Task: estimate the r²SCAN result for a Zn atom (bonded to 5 O; to 4 O without the defect; 2.60 Å from the defect) at an O vacancy holding one H (charge +1; as H on metal; the missing O was bonded to 1 In, 1 Ga and 2 Zn; nearest metals Ga at 1.9 Å, In at 2.3 Å, Zn at 2.6 Å, Zn at 3.1 Å and In at 3.6 Å) in InGaZnO4 in the amorphous phase (remark: such values missed their lab check; a learned potential made the glass; includes a lasting rearrangement of the glass; the sign means little, as η is near 1).
Answer: quadrupole coupling C_Q of ⁶⁷Zn -30.0 MHz and field-gradient asymmetry η 0.98

Q: What does r²SCAN give for a Zn atom (bonded to 4 O at 1.93 to 2.03 Å) in amorphous In-Ga-Zn-O (In:Ga:Zn = 3:1:2) (defect-free, quenched sample 2) (remark: such values missed their lab check; a learned potential made the glass)?
A: The quadrupole coupling C_Q of ⁶⁷Zn is -14.0 MHz and the field-gradient asymmetry η is 0.89.

Task: estimate the r²SCAN result for a Zn atom (bonded to 4 O; 2.81 Å from the defect) at an O vacancy holding one H (charge -1; as H on metal; the missing O was bonded to 1 In and 3 Zn; nearest metals Zn at 1.5 Å, Zn at 1.8 Å, In at 2.0 Å, Zn at 2.5 Å and Zn at 3.1 Å) in amorphous In-Zn oxide (In:Zn = 1:3) (remark: such values missed their lab check; a learned potential made the glass; it may ionize in a larger cell; metals trap two of the electrons, and in HSE06 such forms are almost never as stable as charge +1).
Answer: quadrupole coupling C_Q of ⁶⁷Zn 36.0 MHz and field-gradient asymmetry η 0.15

Task: estimate the HSE06 on r2SCAN geometries result for a Zn atom (neighbours O at 1.97, 2.11, 2.21 and 2.41 Å; H at 1.62 Å; nearest metal Zn at 2.70 Å; 1.62 Å from the defect) at interstitial H (charge -1; as H on metal; nearest metals Zn at 1.6 Å, In at 2.1 Å, Zn at 2.6 Å, Zn at 3.2 Å and Zn at 3.2 Å) in In-Zn-O in the amorphous phase (In:Zn at. ratio 1:5) (remark: such values missed their lab check; a learned potential made the glass; usually not the lowest form at this charge).
Answer: quadrupole coupling C_Q of ⁶⁷Zn -31.4 MHz and field-gradient asymmetry η 0.10

Task: estimate the LAK on r2SCAN geometries result for a Zn atom (bonded to 4 O at 1.91 to 2.01 Å) in amorphous In-Ga-Zn oxide (In:Ga:Zn = 1:3:6) (defect-free, quenched sample 4) (remark: such values missed their lab check; a learned potential made the glass).
Answer: quadrupole coupling C_Q of ⁶⁷Zn -18.9 MHz

Q: What does HSE06 on r2SCAN geometries give for a Zn atom (bonded to 4 O; 3.52 Å from the defect) at interstitial H (charge -1; as H on metal; nearest metals Zn at 1.6 Å, Zn at 1.9 Å, Zn at 2.6 Å, Ga at 2.8 Å and Zn at 3.2 Å) in amorphous In-Ga-Zn-O (In:Ga:Zn = 1:1:2) (remark: such values missed their lab check; a learned potential made the glass; usually not the lowest form at this charge)?
A: The quadrupole coupling C_Q of ⁶⁷Zn is 26.6 MHz.

Q: What does LAK on r2SCAN geometries give for a Zn atom (bonded to 4 O; 3.86 Å from the defect) at an O vacancy holding two H (charge 0; as two H on metals; the missing O was bonded to 1 In and 3 Zn; nearest metals Zn at 1.9 Å, Zn at 2.1 Å, Zn at 2.3 Å, In at 2.6 Å and Zn at 3.1 Å) in amorphous In-Ga-Zn-O (In:Ga:Zn = 1:1:4) (remark: such values missed their lab check; a learned potential made the glass)?
A: The quadrupole coupling C_Q of ⁶⁷Zn is -24.0 MHz.

Q: What does r2SCAN with semicore states give for a Zn atom (bonded to 3 O at 1.84 to 1.92 Å) in In-Zn-O in the amorphous phase (In:Zn at. ratio 1:2) (defect-free, quenched sample 1) (remark: such values missed their lab check; a learned potential made the glass)?
A: The quadrupole coupling C_Q of ⁶⁷Zn is 59.3 MHz.